Computed values

r2SCAN meta-GGA run on InGaZnO₄ (amorphous, quench rate = 3 K/ps), In atom (bonded to 5 O; 3.50 Å from the defect) at an O vacancy holding one H (charge +1; as H on metal; the missing O was bonded to 1 In, 1 Ga and 2 Zn; nearest metals Ga at 1.9 Å, Zn at 2.1 Å, Zn at 2.5 Å, In at 2.6 Å and Ga at 3.5 Å) (remark: not checked against measurements; a learned potential made the glass; without the cell's charged background, about 0.2 eV higher per unit of positive charge; with the core hole its sign may differ) finished: initial-state In 1s binding-energy shift (relative to its element's mean in the defect-free film) = -0.04 eV, initial-state In 1s binding-energy shift (relative to the same atom without the defect) = 0.10 eV
r2SCAN+rVV10 run on GaEt3 adsorbed on bare Co(0001), coverage 1.19 per nm², intact (remark: this method missed its lab check; at best metastable, as a reacted form is lower in r2SCAN+rVV10) finished: adsorption energy (negative if bound) = -1.62 eV
PBE0-D3(BJ) run on gaseous NbF5(PH3) finished: dipole moment = 3.92 D, HOMO energy = -9.43 eV, calculated HOMO-LUMO gap = 6.80 eV, zero-point energy = 99.5 kJ/mol, standard entropy at 298 K = 414 J/(mol K), harmonic wavenumber of the strongest infrared band = 681 cm-1
r2SCAN meta-GGA run on Al₃YN₄ (Cm, #8), Y-site Cu, an ordered alloy finished: Bader charge of the Cu atom (defect charge +4) = 0.62 e, Bader charge of the Cu atom (defect charge 0) = 0.95 e, Bader charge of the Cu atom (defect charge -1) = 0.83 e, Bader charge of the Cu atom (defect charge -2) = 0.52 e